Computed values

TiTa2WN4 [P3m1] | PBEsol | formation enthalpy -1.22 eV atom⁻¹
ordered In0.8Al0.2N [No. 8] | PBEsol | formation enthalpy -0.25 eV atom⁻¹
Hf4Si4TeS3 [I4mm] | PBEsol | formation enthalpy -1.09 eV atom⁻¹
B4CoFe4Ni3 [No. 38] | MACE-MPA-0 (machine-learned potential) | formation enthalpy -0.26 eV atom⁻¹